rhombohedral Ca7Pb2Ge7F48 (No. 146); derived from HSE06, and from the study of self-trapping (r2SCAN, with the carrier's self-interaction removed); calculated bandgap minus the depth of the self-trapped hole (STH) level: 1.67 eV
monoclinic Na3SbO4 (No. 13); derived from HSE06, and from the study of self-trapping (r2SCAN+rVV10, with the carrier's self-interaction removed); calculated bandgap minus the depth of the self-trapped hole (STH) level: 1.88 eV
monoclinic Rb2HgH4 (No. 11); derived from HSE06, and from the study of self-trapping (r2SCAN, with the carrier's self-interaction removed); calculated bandgap minus the depth of the self-trapped hole (STH) level: 0.69 eV
orthorhombic NaCaSbO4 (No. 60); derived from HSE06, and from the study of self-trapping (r2SCAN, with the carrier's self-interaction removed); calculated bandgap minus the depth of the self-trapped hole (STH) level: 1.51 eV
triclinic Rb4Nb4SbO6(B2O5)3(BO3) (No. 1); derived from HSE06, and from the study of self-trapping (r2SCAN, with the carrier's self-interaction removed); calculated bandgap minus the depth of the self-trapped hole (STH) level: 2.14 eV
triclinic (NH4)2Cd(NH3)2(C2O4)Cl2 (No. 2); derived from HSE06, and from the study of self-trapping (r2SCAN+rVV10, with the carrier's self-interaction removed); calculated bandgap minus the depth of the self-trapped hole (STH) level: 1.50 eV
rhombohedral CuPF6 (No. 148); derived from HSE06, and from the study of self-trapping (r2SCAN+rVV10, with the carrier's self-interaction removed); calculated bandgap minus the depth of the self-trapped hole (STH) level: 1.43 eV